Crystal, Symmetry, Case, Functional, Remark, Result
CaMg15Si8, F-43m, -, r2SCAN, -, volume per atom 21.8 Å³ per atom
Zr8MnRu3O2, R-3m, -, r2SCAN, -, volume per atom 16.9 Å³ per atom
Nb6Mn6BeSi3As2, P-6, -, r2SCAN, -, elastic shear modulus 101 GPa; Young's modulus E 250 GPa
Zr2O3(CO3), P21/c, -, r2SCAN+rVV10, -, crystal density 4.57 g/cm³; signed distance to the hull of all other phases (positive above) 141 meV/atom; cohesive energy (E_coh) 6.94 eV per atom
ScCrO3, Pnma, -, r2SCAN, -, maximum altermagnetic splitting ΔE_max 0.15 eV; mean altermagnetic spin-splitting energy ⟨ΔE⟩ 0.018 eV; E(lowest non-altermagnetic order) − E(lowest altermagnetic order) 1.3 meV per magnetic atom
Li3Nb3Mo4B20, Immm, -, r2SCAN, -, elastic shear modulus 233 GPa; Young's modulus E 541 GPa
Mn4ZnGa3, C2, -, r2SCAN, -, bulk modulus 70 GPa
Sr2MgMn2As2O2, I4/mmm, (106) facet, r2SCAN, may be polar, surface energy σ 1.26 J/m2